Calculations on Al2CuIr2Ni (P4mm) (uniaxially strained by -1.2% along [110]) with LDA yield a mean density of states in a window of roughly ±0.4 eV centred on EF of 0.540 states/eV per atom.
Calculations on AlFeGa4 (I4/mcm) (uniaxially strained by +1% along [110]) with PBEsol yield a mean density of states in a window of roughly ±0.4 eV centred on EF of 0.603 states/eV per atom, a DOS spin polarization near EF of -15.18 %, a maximum atom-resolved spin moment of 0.472 μB, an energy difference ΔE with respect to the unstrained lattice of 0.520 meV/atom and a uniaxial tensile stress (negative in compression) of 1.186 GPa.
With LAK, we obtain for Sc2CrPt9 (P4/mmm) a mean density of states in a window of roughly ±0.4 eV centred on EF of 0.781 states/eV per atom, a DOS spin polarization near EF of 24.41 % and a maximum atom-resolved spin moment of 3.321 μB.
With WC, we obtain for CoRhRu6Sc8 (Cmmm) a mean density of states in a window of roughly ±0.4 eV centred on EF of 0.830 states/eV per atom.
Calculations on AlCu4GaO7 (P63/mmc) with MGGAC yield a mean density of states in a window of roughly ±0.4 eV centred on EF of 0.471 states/eV per atom, a DOS spin polarization near EF of -84.63 % and a maximum atom-resolved spin moment of 0.667 μB.
With r2SCAN+D3(BJ), we obtain for S7TeW3Zr (P3m1) (+1.6% isotropic strain within the (0001) plane) a mean density of states in a window of roughly ±0.4 eV centred on EF of 0.169 states/eV per atom, an energy difference ΔE with respect to the unstrained lattice of 7.677 meV/atom and a direction-averaged in-plane stress σip (positive for tension) of 3.824 GPa.
Calculations on Ag14CoRh (Cmmm) with r²SCAN yield a mean density of states in a window of roughly ±0.4 eV centred on EF of 0.337 states/eV per atom, a DOS spin polarization near EF of -4.33 % and a maximum atom-resolved spin moment of 1.982 μB.
Calculations on Ba6W3O14 (P3) with LDA yield a mean density of states in a window of roughly ±0.4 eV centred on EF of 0.585 states/eV per atom.
Calculations on GeSe10W4 (P-3m1) with MGGAC yield a mean density of states in a window of roughly ±0.4 eV centred on EF of 0.403 states/eV per atom.
Calculations on Co9CuTiW (R3m) with PBEsol yield a mean density of states in a window of roughly ±0.4 eV centred on EF of 1.095 states/eV per atom, a DOS spin polarization near EF of -45.88 % and a maximum atom-resolved spin moment of 1.350 μB.
Calculations on S7SeSn2Ta2 (P3m1) (at a pressure of 2 GPa) with TM yield a mean density of states in a window of roughly ±0.4 eV centred on EF of 0.295 states/eV per atom.
With r²SCAN, we obtain for HfNb4Ta3 (P4/mmm) a mean density of states in a window of roughly ±0.4 eV centred on EF of 1.423 states/eV per atom.
Calculations on FeNi2B (Pnma) (+1.5% biaxial strain in the (001) plane) with r²SCAN yield a mean density of states in a window of roughly ±0.4 eV centred on EF of 0.587 states/eV per atom, a DOS spin polarization near EF of -41.81 % and a maximum atom-resolved spin moment of 2.797 μB.
Calculations on In2Al2SeS3 (C2/m) (C2/m order with 60% unlike pairs) with PBEsol yield a mean density of states in a window of roughly ±0.4 eV centred on EF of 0.079 states/eV per atom and an E − E(Cm order, 40% unlike pairs) of -9.569 meV/atom.
Calculations on Fe6N2NiPt (I4/mmm) with r²SCAN yield a mean density of states in a window of roughly ±0.4 eV centred on EF of 0.724 states/eV per atom, a DOS spin polarization near EF of -76.64 % and a maximum atom-resolved spin moment of 2.807 μB.
Calculations on Au3CoIn2 (Cm) with r²SCAN yield a mean density of states in a window of roughly ±0.4 eV centred on EF of 0.392 states/eV per atom, a DOS spin polarization near EF of -17.72 % and a maximum atom-resolved spin moment of 1.736 μB.
With r2SCAN+SOC, we obtain for Zr4Ti4Ag3Au (I4mm) a mean density of states in a window of roughly ±0.4 eV centred on EF of 0.800 states/eV per atom.
Calculations on Ca2LuNi7P3 (I-4m2) (in the Ca2LuPt7P3 lattice) with PBEsol yield a mean density of states in a window of roughly ±0.4 eV centred on EF of 0.655 states/eV per atom.
Calculations on Se5TaW (C2/c) with MS2 yield a mean density of states in a window of roughly ±0.4 eV centred on EF of 0.597 states/eV per atom.
With TPSS, we obtain for As2Se2TiZr (Imm2) a mean density of states in a window of roughly ±0.4 eV centred on EF of 0.232 states/eV per atom.
Calculations on AlBi4InSe8 (P2/m) (uniaxially strained by -2% along [100]) with PBEsol+D3(BJ) yield a mean density of states in a window of roughly ±0.4 eV centred on EF of 0.380 states/eV per atom.
With MS0, we obtain for Al6Rh5Ru (Cmmm) a mean density of states in a window of roughly ±0.4 eV centred on EF of 0.151 states/eV per atom.
Calculations on AgCu4Ga2LiS8 (Amm2) (+2% (010) biaxial strain, out-of-plane dimension fixed) with LDA yield a mean density of states in a window of roughly ±0.4 eV centred on EF of 0.664 states/eV per atom.
With r²SCAN, we obtain for GePtTi (P42/mmc) a mean density of states in a window of roughly ±0.4 eV centred on EF of 0.610 states/eV per atom and a total-energy difference E − E(ordered F-43m) of 332.9 meV/atom.
Calculations on Hf3In4PbTe4 (Pm) with optB88-vdW yield a mean density of states in a window of roughly ±0.4 eV centred on EF of 0.517 states/eV per atom.
Calculations on Co2Ni3Si10 (Immm) (+2.4% (001) biaxial strain, out-of-plane dimension fixed) with PBEsol yield a mean density of states in a window of roughly ±0.4 eV centred on EF of 0.210 states/eV per atom, an energy difference ΔE with respect to the unstrained lattice of 17.45 meV/atom and a direction-averaged in-plane stress σip (positive for tension) of 8.539 GPa.
Calculations on O4WY (I41/a) (at a pressure of 3 GPa) with PBEsol yield a mean density of states in a window of roughly ±0.4 eV centred on EF of 0.616 states/eV per atom.
With PBEsol+SOC, we obtain for PtS4Ti (I41md) a mean density of states in a window of roughly ±0.4 eV centred on EF of 0.542 states/eV per atom.
Calculations on CaO8Ti4Zn (Amm2) with r²SCAN yield a mean density of states in a window of roughly ±0.4 eV centred on EF of 0.427 states/eV per atom.
With MS-B86bl, we obtain for HfO8TaTi2 (C2/m) a mean density of states in a window of roughly ±0.4 eV centred on EF of 0.211 states/eV per atom, a DOS spin polarization near EF of 82.50 % and a maximum atom-resolved spin moment of 0.436 μB.
Calculations on Ni4O8Sr (R-3m) with SCAN+rVV10 yield a mean density of states in a window of roughly ±0.4 eV centred on EF of 0.378 states/eV per atom, a DOS spin polarization near EF of 17.12 % and a maximum atom-resolved spin moment of 1.613 μB.
With LDA, we obtain for Co2PdSe4 (P1) (P1 order) a mean density of states in a window of roughly ±0.4 eV centred on EF of 0.828 states/eV per atom.